## Sr4Ag6HgCd(AsO4)6 (space group P1)
r2SCANh results
net magnetization: 0.0 μB/atom

## Mg3Hg4Te3 (space group P-43n)
r2SCAN+rVV10 results
net magnetization: 0.0 μB/atom